{"compound": "SnHf5Sb2", "space_group": "I4/mcm, No. 140", "system": "(101) face, film 7.5 angstroms in thickness", "method": "vdW-DF-C09", "work function [eV]": 3.67}
{"compound": "Ga2Ti2Hf", "space_group": "P4/mbm, No. 127", "system": "(100) face, film 3.6 angstroms in thickness", "method": "rev-vdW-DF2", "remark": "doubtful: it includes the strain energy of another functional's geometry", "surface energy σ [J/m2]": 2.19}